DFT results

Crystal  Symmetry  Theory  Absorption cross section per unit volume of a small sphere in water from 400 to 700 nm [μm²/μm³]  Absorption cross section per unit volume of a small sphere in water from 700 to 1350 nm [μm²/μm³]
MoMn2PtN  P4/mmm, No. 123  r2SCAN  18  5.6
InBi5  Cmmm, No. 65  r²SCAN+rVV10  8.4  1.9
Li3Pb  Fm-3m, No. 225  r2SCAN  22  8.2
Ti3NbSn2C2  P3m1, No. 156  r2SCAN  13  6.6
MnZn2  I4/mmm  r2SCAN  19  5.5
Co2Ni7  P-31m, No. 162  r2SCAN  12  3.5
Rh2PtIn  I4/mmm, No. 139  r2SCAN  13  3.5
Pd2Au8Sn  C2/m, No. 12  r2SCAN  23  4.1
ScHf4Zn5  P4/mmm  r2SCAN  14  4.0
Mg2Pd5ZnSi2  P4/mbm, No. 127  r2SCAN  26  4.6
CaPdP  I41md  r2SCAN  22  12
La4IrIn2  C2/m, No. 12  r2SCAN  21  6.3
Ho2Ni3Si5  Ibam, No. 72  r2SCAN  13  5.8
NiCu3  P2/m, No. 10  r2SCAN  20  4.0
PtAu2Al6  Immm, No. 71  r2SCAN  34  1.4
Ca3Y4S8  C2/m, No. 12  r2SCAN  2.5  29